Simulation summary

| Crystal | Symmetry | experimental value | Functional | Result |
|---|---|---|---|---|
| Cm(OH)3 | P6_3/m | - | r2SCAN | splitting between the top valence band and the next same-spin band 0.00 eV |
| IrRu3V4 | Pmmm | - | r2SCAN | C_abs/V of a small sphere in water (400–700 nm) 7.8 μm²/μm³; C_abs/V of a small sphere in water (700–1350 nm) 4.4 μm²/μm³ |
| FeTiO3 (ferrous titanate) | Cmcm | FeTiO3 (ilmenite, R-3): Néel temperature = 55 K (approximate), Curie-Weiss temperature = 17 K | r²SCAN+U | critical temperature for antiferromagnetic order 27 K; TMF 40 K; ΘCW -19 K; width of the magnon spectrum 6.7 meV; maximum magnon velocity 1.8 km/s; minimum spin-wave velocity 1.2 km/s |
| Ni10YLa | Pmmm | - | r2SCAN | bare plasma frequency ωpl 3.74 eV; √⟨v_F²⟩ 3.21 ×10⁵ m/s; ρλ 13.1 ×10⁻¹⁶ Ω m²; ωp,min 3.55 eV; plasma frequency along the direction where it is highest 4.02 eV; product of resistivity and electron mean free path along the most favourable axis 10.8 ×10⁻¹⁶ Ω m² |
| Cs5AsSe4Cl2 | Amm2 | - | r²SCAN+rVV10 | ΔE(VB1–VB2) 0.03 eV |
| Tl5Hg2I4Br5 | I4/mcm | - | r²SCAN+rVV10 | slope of Eg versus pressure -147 meV/GPa; calculated bandgap volume deformation potential αV 3.02 eV; calculated direct band gap deformation potential ∂Eg,dir/∂ln V 3.28 eV; bulk modulus (K) 20.6 GPa |
| VSrNaS4 | P2_1/m | - | r²SCAN shifted to the HSE06 gap | calculated absorption threshold measured from the band-gap energy 0.38 eV; E_onset (direct absorption, α = 10/μm) 2.61 eV; absorption coefficient at 589 nm from direct transitions 0.00 per μm; ideal PCE at 0.5 μm absorber thickness (direct transitions only) 10.9 % |
| SnGa2Au2La | P-3m1 | - | r2SCAN | bare plasma frequency ωpl 4.94 eV; √⟨v_F²⟩ 7.26 ×10⁵ m/s; ρλ 15.6 ×10⁻¹⁶ Ω m²; ωp,min 3.92 eV; plasma frequency along the direction where it is highest 5.38 eV; product of resistivity and electron mean free path along the most favourable axis 13.5 ×10⁻¹⁶ Ω m² |